Simulation summary

Q: What does r²SCAN on HSE06 geometries give for W(Hf) in ferroelectric orthorhombic hafnium oxide (charge +1, spin 1/2, about C1 symmetry, nucleus: Hf with 7 O at 2.03 to 2.30 Å, 3.93 Å from the atom with the most spin) (remark: the electron may be partly the host's own)?
A: The net spin on the atom (in its Voronoi cell) is 0.006 electrons.

Task: estimate the PBEsol on HSE06 geometries result for Fe(Si) in 3C-silicon carbide in F-43m (3C polytype, charge 0, spin 2, about C3v symmetry, nucleus: Si with 4 C at 1.86 to 1.89 Å, 3.09 Å from the atom with the most spin, mean of 6 alike) (remark: may be spin-contaminated).
Answer: net spin on the atom (in its Voronoi cell) 0.028 electrons